DFT-r2SCAN run on Na3NiRh3S8 [No. 166] finished: electron density of states mass = 1.6 m_e, effective density of conduction states at 300 K = 5.3e+19 per cm³, distance to the next conduction band = 0.47 eV, hole mass = 2.4 m_e, hole density of states mass = 5.9 m_e, effective density of valence states at 300 K = 3.6e+20 per cm³
DFT-r2SCAN run on CsSmW2O8 [No. 164] finished: electron effective mass = 1.30 electron masses
DFT-r2SCAN run on Nb6C5 [No. 151] finished: formation energy = -0.70 eV per atom
DFT-r2SCAN run on BaAg3Zn [P63/mmc] finished: colour CIELAB (L*) = 84, colour CIELAB (a*) = 1, colour CIELAB (b*) = -1, colour CIELAB (C*) = 2
DFT-r2SCAN run on Sc5CoIn2 [No. 55] finished: quadrupole coupling size (In) = 171 MHz, highest NQR line (In) = 28.4 MHz
DFT-r2SCAN run on KNaThF6 [No. 147] finished: hole mass (in the ab plane) = 16 m_e, hole mass (along c) = 11 m_e
r2SCAN+rVV10 run on MnHf3Te8 [No. 166] finished: magnetic moment = 0.29 μB per atom
r2SCAN+rVV10 run on CaYSe2 [R-3m] finished: elastic constant (C11) = 125 GPa, elastic constant (C12) = 33.3 GPa, elastic constant (C13) = 48.9 GPa, elastic constant (C33) = 109 GPa, elastic constant (C44) = 60.2 GPa, elastic constant (C14) = 22.3 GPa